Calculated properties

Within MACE-MPA-0 (machine-learned potential), Ba2ErNbO6 [Fm-3m] is found to have a formation energy per atom of -3.22 eV atom⁻¹.

AlPS2Se2 [P1] was studied in AM05, where its formation energy per atom equals -0.44 eV atom⁻¹.

Within r²SCAN+rVV10, V5Ge [P-62m] is found to have a formation energy per atom of -0.01 eV atom⁻¹.

Within HSE06, MgCdHg2Te4 [I-42m] is found to have a formation energy per atom of -0.54 eV atom⁻¹.

Within r²SCAN, Au3BiS4 [C2/m] is found to have a formation energy per atom of -0.09 eV atom⁻¹.

NaAgF2 [Pmma] was studied in PBEsol, where its formation energy per atom equals -1.75 eV atom⁻¹.

Sr2NCl [Fd-3m] was studied in HSE06, where its formation energy per atom equals -1.44 eV atom⁻¹.

Within LDA, In2CaF4 [I4/mmm] is found to have a formation energy per atom of -2.82 eV atom⁻¹.